Calculated properties

According to PBE0-D3(BJ), gaseous Cu(nacnac)(thf) (nacnac: N,N'-dimethyl-2,4-pentanediiminato, thf: tetrahydrofuran) has a dipole moment of 3.74 D, an E(HOMO) of -4.62 eV, a calculated HOMO–LUMO gap of 4.29 eV, a zero-point correction of 819.1 kJ/mol, a standard molar entropy at 298 K of 581 J/(mol K) and a harmonic frequency of the mode with the highest IR intensity of 1538 1/cm.

At the PBE0-D3(BJ) level, gaseous SiF3(Me-amd) (Me-amd: N,N'-dimethylacetamidinato) shows a dipole moment of 6.85 D, an E(HOMO) of -6.93 eV, a calculated HOMO–LUMO gap of 6.37 eV, a zero-point correction of 373.2 kJ/mol, a standard molar entropy at 298 K of 452 J/(mol K) and a harmonic frequency of the mode with the highest IR intensity of 1550 1/cm.

At the ωB97X-D3(BJ) level, gaseous MoH(CH2CHCH2)(SiH3)Cp(CO) shows a dipole moment of 3.37 D.

According to PBE0-D3(BJ), gaseous WF5(OSiMe3) has a dipole moment of 5.76 D, an E(HOMO) of -9.23 eV, a calculated HOMO–LUMO gap of 5.76 eV, a zero-point correction of 334.8 kJ/mol, a standard molar entropy at 298 K of 549 J/(mol K) and a harmonic frequency of the mode with the highest IR intensity of 1014 1/cm.

At the scalar-relativistic r2SCAN level, the carbon–niobium neutral-atom pair in isolation (lowest electronic state found, positive if the Nb end is positive) shows an electric dipole moment μ(r = 0.9 Å) of 2.78 D, an electric dipole moment μ(r = 1 Å) of 1.96 D, an electric dipole moment μ(r = 1.1 Å) of 3.01 D, an electric dipole moment μ(r = 1.2 Å) of 3.78 D, an electric dipole moment μ(r = 1.3 Å) of 4.46 D and an electric dipole moment μ(r = 1.4 Å) of 5.02 D.

At the scalar-relativistic r2SCAN level, the antimony–tungsten neutral-atom pair in isolation (lowest electronic state found, positive if the W end is positive) shows an electric dipole moment μ(r = 0.9 Å) of 1.20 D, an electric dipole moment μ(r = 1 Å) of 1.31 D, an electric dipole moment μ(r = 1.1 Å) of 1.21 D, an electric dipole moment μ(r = 1.2 Å) of 0.97 D, an electric dipole moment μ(r = 1.3 Å) of -0.05 D and an electric dipole moment μ(r = 1.4 Å) of -0.34 D.

According to PBE0-D3(BJ), gaseous Mn(CO)5 has a dipole moment of 0.68 D, an E(HOMO) of -6.46 eV, a calculated HOMO–LUMO gap of 2.96 eV, a zero-point correction of 112.8 kJ/mol, a standard molar entropy at 298 K of 437 J/(mol K) and a harmonic frequency of the mode with the highest IR intensity of 2100 1/cm.

According to ωB97M-V without VV10//ωB97X-D3(BJ), gaseous SnCl(OH)2 (name: chlorodihydroxotin) has a dipole moment of 2.27 D.

According to ωB97M-V without VV10//ωB97X-D3(BJ), gaseous ZrHF2 (name: difluorohydridozirconium) has a dipole moment of 0.16 D.

At the PBE0-D3(BJ) level, gaseous [Al(iPr)3]2 shows a dipole moment of 0.84 D, an E(HOMO) of -6.40 eV, a calculated HOMO–LUMO gap of 6.09 eV, a zero-point correction of 1476.9 kJ/mol, a standard molar entropy at 298 K of 778 J/(mol K) and a harmonic frequency of the mode with the highest IR intensity of 3011 1/cm.

At the ωB97M-V without VV10//ωB97X-D3(BJ) level, gaseous SeO2Cl (name: chlorodioxoselenium) shows a dipole moment of 2.04 D.

According to scalar-relativistic r2SCAN, the fluorine–ruthenium neutral-atom pair in isolation (lowest electronic state found, positive if the Ru end is positive) has an electric dipole moment μ(r = 0.2 Å) of 0.86 D, an electric dipole moment μ(r = 0.25 Å) of 1.36 D, an electric dipole moment μ(r = 0.3 Å) of 0.97 D, an electric dipole moment μ(r = 0.35 Å) of 0.82 D, an electric dipole moment μ(r = 0.4 Å) of 0.59 D and an electric dipole moment μ(r = 0.45 Å) of -0.10 D.

At the PBE0-D3(BJ) level, gaseous In(acnac) (acnac: 4-methylamino-3-penten-2-onato) shows a dipole moment of 2.89 D, an E(HOMO) of -6.06 eV, a calculated HOMO–LUMO gap of 5.05 eV, a zero-point correction of 400.2 kJ/mol, a standard molar entropy at 298 K of 434 J/(mol K) and a harmonic frequency of the mode with the highest IR intensity of 1576 1/cm.

At the PBE0-D3(BJ) level, gaseous PFCl2 shows a dipole moment of 0.70 D, an E(HOMO) of -8.47 eV, a calculated HOMO–LUMO gap of 7.13 eV, a zero-point correction of 16.0 kJ/mol, a standard molar entropy at 298 K of 309 J/(mol K) and a harmonic frequency of the mode with the highest IR intensity of 516 1/cm.

According to ωB97M-V without VV10//ωB97X-D3(BJ), gaseous PtCl2(CO)2 (name: dicarbonyldichloroplatinum) has a dipole moment of 5.34 D.

According to ωB97X-D3(BJ), gaseous RhH(acac)2 (acac: acetylacetonate) has a dipole moment of 0.28 D.